Simulation summary

We ran HSE06-D3(BJ)//r²SCAN+rVV10 on the etch step (*O)SiF3 + H(g) → *OH + SiF3(g) (H• breaking the last Si-O back bond, from the O side; once the site has reacted with 1 HF) on α-quartz SiO2(0001) with a silanol number of 9.7 OH/nm² (all geminal) (lateral cell size: 1.44 nm²) and found that its calculated thin-slab energy gap before the reaction step, taking surface states into account is 7.45 eV, its pre-reaction highest occupied energy level of the slab with respect to vacuum is -9.12 eV, its pre-reaction lowest unoccupied energy level of the slab with respect to vacuum is -1.66 eV, its calculated thin-slab band gap including surface states after the reaction step and removal of any gaseous product is 7.43 eV, its top of the slab's occupied states relative to vacuum at the end of the step, with any evolved gas removed is -9.07 eV and its lowest unoccupied energy level of the slab relative to vacuum after the reaction step and removal of any gaseous product is -1.64 eV. We ran HSE06-D3(BJ)//r²SCAN+rVV10 on the etch step (*Si)GeCl3 + *Ge-Cl → *Si + *Ge + GeCl4(g) (GeCl4 leaving, with a neighbour's Cl; once the site has reacted with 2 Cl2) on (2×1) Si0.5Ge0.5(100) with one chlorine atom chemisorbed on each atom of the surface dimers (at the Ge that starts bonded to Cl at 2.18, Cl at 2.18, Cl at 2.19, Cl at 2.78 and Si at 2.53 Å, whose 2.53 Å bond breaks, 1.22 nm² cell) (remark: includes the strain of a crowded layer; its k-points omit Γ, so the gap may be too wide; one random arrangement of the alloy) and found that its calculated thin-slab energy gap before the reaction step, taking surface states into account is 1.97 eV, its pre-reaction highest occupied energy level of the slab with respect to vacuum is -6.84 eV and its pre-reaction lowest unoccupied energy level of the slab with respect to vacuum is -4.87 eV. We ran HSE06-D3(BJ)//r²SCAN+rVV10 on the etch step (*Ge)SiH3 + HF(g) + H2O(g) → *GeH + H2O(g) + SiH3F(g) (HF breaking the last Si-Ge back bond, with H2O as the proton's relay) on H-terminated Ge(111) (one H per surface Ge atom) (lateral cell size: 1.25 nm²) (remark: its k-points omit Γ, so the gap may be too wide) and found that its calculated thin-slab energy gap before the reaction step, taking surface states into account is 1.82 eV, its pre-reaction highest occupied energy level of the slab with respect to vacuum is -4.87 eV, its pre-reaction lowest unoccupied energy level of the slab with respect to vacuum is -3.05 eV, its calculated thin-slab band gap including surface states after the reaction step and removal of any gaseous product is 1.82 eV, its top of the slab's occupied states relative to vacuum at the end of the step, with any evolved gas removed is -4.87 eV and its lowest unoccupied energy level of the slab relative to vacuum after the reaction step and removal of any gaseous product is -3.05 eV. When the reaction N-H* + N-AlMe(OiPr)* → (N)2Al(OiPr)* + CH4 (later ligand exchange; following N-H* + AlMe2(OiPr) → N-AlMe(OiPr)* + CH4; the grafted Al is bonded to one N and two NH2 of the surface) on NH2/NH-terminated β-Si3N4(0001) (6.0 and 6.0 nm⁻², respectively) (computational cell spanning 1.50 nm^2) is calculated with HSE06-D3(BJ)//r²SCAN+rVV10, the calculated E_LUMO − E_HOMO of the thin slab before the step (surface states counted) is 4.31 eV, the vacuum-aligned highest occupied eigenvalue of the initial slab is -5.18 eV and the lowest unoccupied energy level of the starting slab with respect to vacuum is -0.87 eV. We ran r²SCAN+rVV10 on the etch step (*C)2CH2 → the surface without it + CH2(g) (CH2 leaving; once the site has reacted with 1 H2) on H-terminated diamond(111), one H per top-layer C atom (lateral cell size: 0.88 nm²) (remark: its k-points omit Γ, so the gap may be too wide) and found that its calculated thin-slab energy gap before the reaction step, taking surface states into account is 3.35 eV, its calculated electronic gap of the thin slab model at the TS geometry, counting surface states is 1.31 eV and its calculated thin-slab band gap including surface states after the reaction step and removal of any gaseous product is 2.04 eV. We ran HSE06-D3(BJ)//r²SCAN+rVV10 on the reaction B(C2H5)3(g) + H* → B(C2H5)2* + C2H6(g) (exchange with a surface group; the molecule's C atom bonds to the surface group's H atom, and the rest of the molecule stays on the surface) at a surface N adatom on H-covered AlN(0001)-2×2 with N adatoms (1.00 nm² cell) (remark: its k-points omit Γ, so the gap may be too wide) and found that its calculated E_LUMO − E_HOMO of the thin slab before the step (surface states counted) is 5.10 eV, its vacuum-aligned highest occupied eigenvalue of the initial slab is -6.87 eV, its lowest unoccupied energy level of the starting slab with respect to vacuum is -1.77 eV, its calculated thin-slab band gap including surface states after the reaction and removal of any gaseous product is 4.54 eV, its top of the slab's occupied states referenced to vacuum after the step once any gaseous product has left is -6.37 eV and its slab LUMO energy relative to vacuum after the reaction step (any gaseous product removed) is -1.82 eV. When the etch step (*Si)(*SiH)2SiH + Cl2(g) → (*SiH)2SiHCl + *SiCl (Cl2 breaking the Si-Si back bond) on H-terminated Si(110) (one H per surface Si atom) (lateral cell size: 1.25 nm²) is calculated with HSE06-D3(BJ)//r²SCAN+rVV10 (remark: its k-points omit Γ, so the gap may be too wide), the calculated thin-slab energy gap before the reaction step, taking surface states into account is 2.51 eV, the pre-reaction highest occupied energy level of the slab with respect to vacuum is -5.54 eV, the pre-reaction lowest unoccupied energy level of the slab with respect to vacuum is -3.03 eV, the calculated thin-slab band gap including surface states after the reaction step and removal of any gaseous product is 2.53 eV, the top of the slab's occupied states relative to vacuum at the end of the step, with any evolved gas removed is -5.90 eV and the lowest unoccupied energy level of the slab relative to vacuum after the reaction step and removal of any gaseous product is -3.36 eV. We ran r²SCAN+rVV10 on the reaction GaMe3 → GaMe2* + Me* (dissociative adsorption) on clean monoclinic HfO2(-111) (computational cell spanning 1.31 nm^2) and found that its calculated E_LUMO − E_HOMO of the thin slab before the step (surface states counted) is 4.52 eV and its calculated final-state thin-slab band gap (products adsorbed, surface states included) is 3.25 eV. When the etch step PF3(g) → F (on 1 Ga) + PF2 (on 1 As) (PF3 breaking its P-F bond) on bare (110)-oriented GaAs substrate (lateral cell size: 1.35 nm²) is calculated with HSE06-D3(BJ)//r²SCAN+rVV10 (remark: its k-points omit Γ, so the gap may be too wide), the calculated thin-slab energy gap before the reaction step, taking surface states into account is 2.03 eV, the pre-reaction highest occupied energy level of the slab with respect to vacuum is -5.70 eV, the pre-reaction lowest unoccupied energy level of the slab with respect to vacuum is -3.67 eV, the calculated electronic gap of the thin slab model at the TS geometry, counting surface states is 2.01 eV and the calculated electronic band gap of the product-adsorbed thin slab, with surface states included is 2.03 eV.